Calculated properties

zinc blende GaAs, Sn_Ga–V_As complex, charge 0, atom: As with 3 Ga at 2.43 to 2.45 Å and 1 Sn at 2.68 Å, 2.7 Å from the defect by r2SCAN ΔSCF (remark: such values missed their lab check; one k-point can split like atoms by about 0.3 eV) => As 3d core-level shift relative to the perfect crystal -0.18 eV, initial-state contribution to the As 3d core-level shift relative to the perfect crystal -0.10 eV, final-state term of the As 3d CLS (referenced to the defect-free bulk) -0.08 eV
Al0.25Ga0.75As coherently grown on (001)-oriented GaAs, As atom (bonded to 1 H at 1.53 Å, 1 Al at 2.47 Å and 2 Ga at 2.47 Å; bonded to the added H; 4.7 Å into the Al0.25Ga0.75As from the interface) at interstitial H (charge +1; 5.6 Å into the Al0.25Ga0.75As from the interface) in a stack by HSE06 ΔSCF (remark: atoms' shifts narrowly missed their lab check; one small model of the interface; the alloy is an ordered stand-in) => EB(As 3d, with defect) − EB(As 3d, same atom without defect) 0.97 eV